Calculated properties

With r2SCAN, we obtain for CaBeGe [P4/nmm, tetragonal] a shear modulus G of 48 GPa and a modulus of elasticity of 115 GPa.
With r2SCAN+rVV10, we obtain for BPSe4 [I-4, tetragonal] a shear modulus G of 24 GPa and a modulus of elasticity of 59 GPa.